Computed values

compound, space group, method, conduction-band effective mass [m_0]
NaCsTe (sodium cesium telluride), P4/nmm, r²SCAN, 0.34